First-principles data

At the hybrid DFT (HSE06) level, Ca₃SiO [Imma] shows an effective mass of electrons of 0.11 mₑ.
At the DFT (PBEsol) level, Ge₂Bi₂Se₅ [Cm] (remark: doubtful: the gap is so narrow that the bands may be inverted) shows an effective mass of electrons of 0.16 mₑ.
According to TASK, a 2D sheet of H₃OBr [R3m] (layer number N = 1) (remark: doubtful: the result may have an error that comes from the set-up or the analysis) has an effective mass of electrons of 0.87 mₑ.
According to DFT (PBEsol), Cs₂K₂Mg₄SbAs₃ [I4mm] has an effective mass of electrons of 0.15 mₑ.
According to r2SCAN+rVV10, Ga3AlSeTe5 [Cm] (remark: doubtful) has an effective mass of electrons of 0.20 mₑ.
According to DFT (PBEsol), Ta2O3 [R-3] (remark: doubtful) has an effective mass of electrons of 1.33 mₑ.
According to BEEF-vdW, NaMg₂InSe₄ [I-42m] has an effective mass of electrons of 0.22 mₑ.
At the HSE06+D3 level, a 2D sheet of alpha-anhydrous magnesium chloride (4 layers thick) shows an effective mass of electrons of 0.36 mₑ.
According to DFT (PBEsol), Ag4Ge2S4TeSe [Cm] has an effective mass of electrons of 0.07 mₑ.
At the DFT (PBEsol) level, PdTl₂Br₂Cl₄ [I4/mmm] shows an effective mass of electrons of 0.46 mₑ.
At the r2SCAN+D3(BJ)-ATM level, Rb2AgRhCl6 [P-3m1] shows an effective mass of electrons of 1.30 mₑ.
According to HSE03, a 2D sheet of Sn₂Pt₂SSe₇ [Cm] (2 layers thick) has an effective mass of electrons of 0.60 mₑ.
According to DFT (PBEsol), Ca2MgTe3 [Immm] (remark: doubtful) has an effective mass of electrons of 0.36 mₑ.
According to DFT (PBEsol), Al₂CS [I-42d] has an effective mass of electrons of 0.32 mₑ.
At the rVV10 level, RhPoBr [C2/m] (remark: doubtful: the gap is so narrow that the bands may be inverted) shows an effective mass of electrons of 0.31 mₑ.
According to MVS, Ga3BP4 [Pmm2] has an effective mass of electrons of 0.47 mₑ.
At the DFT (r2SCAN) level, Hg₂Al₃GaSe₄ [Cm] (remark: doubtful) shows an effective mass of electrons of 0.33 mₑ.
At the DFT (LDA) level, Cs₂PdTe₂ [Immm] shows an effective mass of electrons of 0.57 mₑ.
At the BEEF-vdW level, a 2D sheet of tritin tetraoxide [P2₁/c] (layer number N = 1) shows an effective mass of electrons of 0.75 mₑ.
At the rVV10 level, a sheet of InSbSe [Pm] (1 layer) shows an effective mass of electrons of 0.20 mₑ.
According to GAM, CsTl₄I₅ [Immm] has an effective mass of electrons of 0.50 mₑ.
According to vdW-DF-cx, KHgTlTe [F-43m] has an effective mass of electrons of 0.32 mₑ.
At the hybrid DFT (HSE06) level, Rb6BiAsS8 [P-43m] shows an effective mass of electrons of 0.87 mₑ.
According to DFT (PBEsol), Ca₃GeN₃ [R-3] has an effective mass of electrons of 0.91 mₑ.
According to DFT (r2SCAN), Ba₄Sr₄Cu₃AgSb₄ [P-43m] has an effective mass of electrons of 0.18 mₑ.
According to HSEsol, K₂TaNbO₆ [Imm2] has an effective mass of electrons of 0.47 mₑ.
At the rev-vdW-DF2 level, Sn₃S₄Se₂ [C2/m] (remark: doubtful) shows an effective mass of electrons of 0.35 mₑ.
According to TM, a 2D sheet of WMoSSe₃ [P2₁/m] (4 layers thick) (remark: doubtful) has an effective mass of electrons of 1.16 mₑ.
At the r2SCAN+D3(BJ) level, SnHgSe2 [R3m] (remark: doubtful) shows an effective mass of electrons of 0.72 mₑ.
According to DFT (LDA), RbCdBiBr2Cl4 [C2] has an effective mass of electrons of 0.87 mₑ.
At the hybrid DFT (HSE06) level, CoRhTe₂Br₂ [Pm] shows an effective mass of electrons of 0.46 mₑ.
At the r2SCAN+D3(BJ) level, TiCl2 [R3m] shows an effective mass of electrons of 1.23 mₑ.